compound & symmetry & functional & result \\
\hline
AuSn6Se3S2 & C2/m & r2SCAN+rVV10 & interband ε2 (0.5 eV) 54; interband ε2 (0.75 eV) 47; interband ε2 (1 eV) 42; interband ε2 (1.25 eV) 32; interband ε2 (1.5 eV) 27; interband ε2 (2 eV) 23 \\
CeNCl & R-3m & r2SCAN+rVV10 & hole mass (in the ab plane) 1.0 m_e \\
Sr3PdPt8 & R-3m & DFT-r2SCAN & colour CIELAB (L*) 82; colour CIELAB (a*) -1; colour CIELAB (b*) 5; colour CIELAB (C*) 5 \\
Sc3TeSe2 & Immm & DFT-r2SCAN & mean Bader charge (Sc) 1.55 e; mean Bader charge (Te) -1.43 e; mean Bader charge (Se) -1.60 e \\
TiNb6Rh2 & C2/m & DFT-r2SCAN & nearest neighbours (Ti–Rh) 2.70 Å; nearest neighbours (Nb–Nb) 2.72 Å \\
Mg2Ni2Al3 & C2/m & DFT-r2SCAN & unscreened plasma energy of free electrons 5.35 eV; least unscreened plasma energy over polarisations 3.87 eV; lowest plasmon 15.59 eV; sunlight absorbed by an opaque piece 38 %; daylight through a 10 nm film 20 %; width of hyperbolic range 0.00 eV \\
LaRuAsO & P4/nmm & DFT-r2SCAN & energy of formation -2.10 eV/atom \\
GaSnF5 & Immm & DFT-r2SCAN & energy of formation -2.62 eV/atom \\